DFT results

* LiNbO3-type ZnGeO3 (R3c), (11-20) surface, 5.0 Å film: rigid-ion Morse (force field) surface energy 1.75 J/m²
* R-Nb2O5(100), 19.3 Å thick film: PBEsol mean distance to the nearest neighbour 1.844 Å, distance between the film's outermost nuclei 17.34 Å, shortest distance between two atoms 1.759 Å
* tetragonal TiHf2C2N (I4mm), substitutional Mo on the Hf site (Mo(Hf)) (next to 2 C and 4 N), 1 out of 10: PBEsol substitution energy 2.66 eV
* rock-salt RbCl(001), 16.3 Å thick film: r2SCAN+D3(BJ) (remark: doubtful: it includes the strain energy of another functional's geometry) surface energy 0.19 J/m²
* ST12 Ge(001), H-terminated 5.3 Å slab: HSE06 calculated band gap 2.52 eV
* trigonal Cd2HgS2Se(11-20) (P3m1), 4.3 Å thick film: PBE electron affinity 4.09 eV
* In2SeS (R3m): PET-MAD-S 1.6+D3(BJ) (machine-learned potential) (remark: without LO-TO splitting) top optical phonon 279 cm⁻¹
* cubic Cd4SO3 (P-43m): r²SCAN (remark: doubtful: it includes the strain energy of another functional's geometry) energy of formation -1.03 eV per atom
* trigonal TiMoS3Se (P3m1), substitutional Nb on the Ti site (Nb(Ti)), 1 out of 4: PBE+D3(BJ) substitution energy 0.56 eV
* orthorhombic Hf3TiO8 (Fmm2), substitutional Ta on the Hf site (Ta(Hf)) (4-fold site), 1 out of 6: PBE net spin moment of the cell 1 μB, largest spin moment on one atom 0.360 μB
* monoclinic KH2P (P21/m): PBE hole mass (harmonic mean over directions) 0.735 m_e, shear modulus (Hill average) 3.90 GPa, Young's modulus (Hill average) 10.44 GPa, highest zone-centre vibration of the computed cell 2275 cm⁻¹, Poisson's ratio (Hill average) 0.339, longitudinal speed of sound in a polycrystal 3.358 km/s
* BiIn2SbTe6 (Cm), Cd substituting for In (site 2 of 2), 1 in 6: PBE+D3(BJ) lattice constant a 7.464 Å, lattice constant b 4.288 Å, lattice constant c 19.57 Å, mean distance from the doped site to its 6 nearest neighbours 3.007 Å, change in volume per atom -1.070 %